| formula | space group | system | method | remark | energy of formation [eV per atom] |
|---|---|---|---|---|---|
| monoclinic Y5AgSeS3 | Cm | - | DFT-PBEsol | - | -1.71 |
| trigonal HgZn5Se2Te4 | P3 | - | DFT-r2SCAN | - | -0.55 |
| cubic Ca3PCl3 | - | - | mBEEF | - | -2.29 |
| rhombohedral Y4RuIr2 | R-3m | - | PET-OMAD-S (machine-learned potential) | - | -0.60 |
| triclinic W2Sn2Te3S5 | P1 | - | DFT (LDA) | doubtful: it includes the strain energy of another functional's geometry | -0.21 |
| MgBePbGeP4 | I-4 | - | SG4 | - | -0.11 |
| tetragonal Cu8SnGe | P422 | - | WC | doubtful: it includes the strain energy of another functional's geometry | 0.13 |
| tetragonal Zr2VAuN | P4/mmm | - | SOGGA | - | -0.99 |
| monoclinic Sr4ZnCdO6 | C2/m | - | DFT-PBEsol | - | -2.20 |
| monoclinic NaAgPbSe2 | P2/c | - | DFT-r2SCAN | - | -0.64 |
| trigonal Cu6HfZr2As6 | P-31m | - | DFT-HSE06 | doubtful: it includes the strain energy of another functional's geometry | -0.61 |
| hexagonal Y2ScGa6 | P6/mmm | - | DFT-PBEsol | - | -0.65 |
| CuNb2Se6 | C2/m | sheet, 1 layer | rVV10 | - | -0.46 |
| Sr3SSe2 | Immm | - | WC | - | -2.27 |
| VZnGa2 | I-4m2 | - | DFT-HSE06 | doubtful: it includes the strain energy of another functional's geometry | -0.14 |
| orthorhombic SnGeN2 | Ima2 | - | DFT-PBEsol | - | -0.01 |
| LiSrAs | Pnma | - | DFT-r2SCAN | - | -1.20 |
| HfTi3Ga2Si4 | Cm | - | DFT-PBEsol | - | -0.59 |
| tetragonal TaNbC2 | I41/amd | - | OFR2 | doubtful: it includes the strain energy of another functional's geometry | -0.71 |
| tetragonal CuCd2AlSe4 | I-4 | - | TM | - | -0.53 |
| tetragonal Mg2GePbP4 | I-4 | - | DFT-PBEsol | - | -0.19 |
| tetragonal ZrRhPdAl | I-4m2 | - | DFT-r2SCAN | - | -0.90 |
| tetragonal ScFe4P2 | P42/mnm | - | DFT-HSE06 | doubtful: it includes the strain energy of another functional's geometry | -0.42 |
| monoclinic In4Al4N2As3P3 | Cm | - | DFT-PBEsol | - | -0.28 |